DFT results

compound; symmetry; method; mean refractive index change per unit pressure [10⁻³ per GPa]; highest photoelastic stress coefficient [per TPa]; max. AOFM for longitudinal acoustic waves [10⁻¹⁵ s³/kg]
NaTlSe2; R-3m; DFT-r2SCAN; -10.12; 148.09; 136.7